compound, symmetry, case, functional, remark, result
YWB4, P6/mmm, -, DFT-PBEsol, -, computed band-gap energy 0.00 eV
VNb2Mo5, I4/mmm, -, hybrid DFT (HSE06), -, N(E) within ~0.2 eV of E_F 0.393 states/eV per atom
B7P2As3Sb2, R3m, -, LAK, doubtful: it includes the strain energy of another functional's geometry, ΔH_f 0.04 eV/atom
Eu2CuZn, R3m, -, rVV10, without LO-TO splitting, highest Γ-point phonon frequency 190 cm^-1
MgLaYAl, F-43m, -, hybrid DFT (HSE06), -, N(E) within ~0.2 eV of E_F 0.464 states/eV per atom; mean Fermi velocity ⟨v_F⟩ 4.038 10⁵ m/s
RbNa2P, Pmmn, on the lattice of CsNa2P, hybrid DFT (HSE06), -, computed smallest direct gap 0.645 eV
Zn3InAl, P63mc, -, PET-OMat-S (machine-learned potential), -, lowest Γ-point phonon frequency excluding acoustic modes (imaginary reported as negative) 15.88 cm^-1
Sc6CuAuIn4, I4/mmm, +3% biaxial strain in the (001) plane, DFT-PBEsol, -, lowest Γ-point phonon frequency excluding acoustic modes (imaginary reported as negative) -42.95 cm^-1
Pb2SeTe, R-3m, -1.5% biaxial strain in the (0001) plane, DFT (r2SCAN), -, E(ε) − E(0) 3.145 meV per atom; mean in-plane stress σ_∥ (positive = tensile) -1.061 GPa
InGaAl2P4, P-42m, -, DFT-PBEsol, -, direction-averaged n(0) 3.089
MgZn5S2Se4, Cm, -, DFT (LDA), doubtful: it includes the strain energy of another functional's geometry, ΔH_f -0.82 eV/atom
CsKIn2O2, Cm, +3.6% shear strain between [001] and [010], PET-OMat-S (machine-learned potential), -, E(ε) − E(0) 1.485 meV per atom; shearing stress 0.488 GPa
Ga5Al2P3Sb4, R3m, +1.5% biaxial strain in the (0001) plane, DFT (r2SCAN), -, V/N 25.7 Å^3/atom
PbMgSnSe3, Imm2, -, DFT-PBEsol, -, ΔH_f -0.71 eV/atom
Cs3FCl2, P-3m1, -, SevenNet-0 (machine-learned potential), -, ΔH_f -2.21 eV/atom
Mg2Hg4Se5Te, P3m1, -, DFT (r2SCAN), without LO-TO splitting, highest Γ-point phonon frequency 286 cm^-1
SrAuCuSi2, I-4m2, +1.6% uniaxial strain along [001], hybrid DFT (HSE06), -, computed band-gap energy 0.00 eV
GdCuMnGe2, I-4m2, "-3.6% biaxial strain in the (100) plane, other dimensions held", MVS, -, computed band-gap energy 0.00 eV
chalcopyrite silver indium diselenide, I-42d, +1% biaxial strain in the (110) plane, hybrid DFT (HSE06), -, lowest Γ-point phonon frequency excluding acoustic modes (imaginary reported as negative) 31.90 cm^-1
chalcopyrite AuInTe2, -, -, DFT (r2SCAN), -, lowest Γ-point phonon frequency excluding acoustic modes (imaginary reported as negative) 15.75 cm^-1
Cu4AlGaS6, Cm, -, DFT (LDA), doubtful: it includes the strain energy of another functional's geometry, ΔE_mix vs. Imm2 Cu2AlS3 and Imm2 Cu2GaS3 0.683 meV per atom
Zn3TeS2, I212121, +1% biaxial strain in the (001) plane, MACE-MPA-0 (machine-learned potential), -, E(ε) − E(0) 1.057 meV per atom; mean in-plane stress σ_∥ (positive = tensile) 0.798 GPa
Co2Fe, C2/c, +1.2% uniaxial strain along [010], SevenNet-0 (machine-learned potential), -, V/N 11.1 Å^3/atom
gold monoiodide (AuI), C2/m, -, GW (G₀W₀@HSE06), -, computed smallest direct gap 2.729 eV